| formula | space group | case | theory | result |
|---|---|---|---|---|
| L10 iron palladium | P4/mmm, No. 123 | double counting: fixed, kelvin: 600 | r2SCAN+DMFT at 600 K with a fixed double counting, paramagnetic | PM-state E_gap (DMFT) 0.0 eV; largest long-lived local moment of the paramagnet along a single axis from dynamical mean-field theory 2.71 μ_B; largest instantaneous local magnetic moment along one axis from DMFT 2.88 μ_B |
| Y5Ni10Ir2 | Imm2, No. 44 | - | DFT (r2SCAN) | net spin moment 0.00 μB per atom |
| Pt2AsTe3 | C2/m, No. 12 | - | DFT (r2SCAN) | net spin moment 0.00 μB per atom |
| Ag4CrSn3Te8 | R-3m | (01-12) surface | DFT (r2SCAN) | γ_surf 0.28 J m-2 |
| kotoite-type cadmium orthoborate | - | - | hybrid DFT (HSE06) | net spin moment 0.00 μB per atom |
| Rb2MgMn2ZnAs4 | C222 | - | DFT (r2SCAN) | net spin moment 0.80 μB per atom |
| MoSi | P4/nmm, No. 129 | - | DFT (r2SCAN) | energy cost of the most favourable interchange of two atoms of different species 3.34 eV |
| Mg2WMoN4 | Pbcm | - | hybrid DFT (HSE06) | calculated band gap 1.39 eV |